First-principles data

Formula  Symmetry  Case  Functional  Calculated smallest valence-to-conduction band gap at the same k-point [eV]  observed
tin monosulfide (SnS)  P63mc  -  HSE06  1.232  SnS (orthorhombic, Pnma): smallest direct gap = 1.3 eV (bulk)
NaLiFe2F6  Amm2  non-spin-polarized  PBEsol0  5.447  -
rutile magnesium fluoride  P42/mnm  under biaxial strain of +0.8% in the (001) plane  GW (G₀W₀@PBE)  11.06  unstrained MgF2 (P42/mnm): band gap = 12.2 eV
MgZn5O6  P31m  -  GLLB-SC  2.902  -
rhombohedral lanthanum aluminate  -  under 12 GPa pressure  HSE06  5.430  LaAlO3 (perovskite, R-3c) at ambient pressure: band gap = 5.6 eV
Li2TaNbO6  R-3  +1.5% uniaxial strain parallel to [11-20]  PBEsol  2.923  -
Cs4HfSnCl12  R-3m  under biaxial strain of -1.5% in the (10-10) plane  HSE06@PBE  4.299  -
SnGe3O8  Cmmm  -4.5% uniaxial strain parallel to [001]  r²SCAN+D3(BJ)  2.420  -
BiSbTe3  -  sheet  HSE06@PBE  1.441  -
zinc silicon nitride (ZnSiN2)  R-3m  +1.8% [0001]/[11-20] shear strain  GLLB-SC  4.197  -
wurtzite beryllium telluride  P63mc  (0001) plane strained biaxially by +1.5%, remaining dimensions unchanged  HSEsol  3.275  unstrained BeTe (F-43m): smallest direct gap = 4.2 eV
SrMg2Bi2  P-3m1  -  HSE06  1.046  -
CuGaCl4  P2/m  -  r2SCAN  1.037  -
cubic perovskite lead titanate  -  relaxed from Pm-3m  PBE0  3.443  -
WMo3S7Se  P3m1  under biaxial strain of +2% in the (0001) plane  r²SCAN+rVV10  0.972  -
Ba2TiSnO6  P4mm  +3% uniaxial strain along [110]  PBE  2.823  -